DFT results

Within r2SCAN, Hf at the Σ17 (530)[001] STGB in bcc Mo (substituting for Mo 2.6 Å from the boundary plane, one solute atom per 0.87 nm²) (remark: this method missed its lab check) is found to have a segregation energy ΔE_seg from a bulk Mo substitutional site (negative if bound) of 0.26 eV.